Computed values

Within HSE06+D3, a sheet of Po2Bi2S (two layers, parallel, Po over S) is found to have a lattice constant a of 4.292 Å, a mean distance to the nearest neighbour of 3.040 Å, a height between the outermost atoms of 17.29 Å and a spacing of the two layers' centres of 10.19 Å.